DFT (r2SCAN) run on YAuAl2 [Cmcm] finished: G-modulus = 63.6 GPa, tensile modulus = 159 GPa, Poisson coefficient = 0.25, volumetric mass density = 7.31 g/cm3, hydrostatic bulk modulus = 104 GPa, A^U = 0.37
r²SCAN+rVV10 run on K2ReBr4F2 [C2/m] finished: Re–F nearest-neighbor distance = 1.96 Å, Re–Br nearest-neighbor distance = 2.52 Å, K–F nearest-neighbor distance = 2.68 Å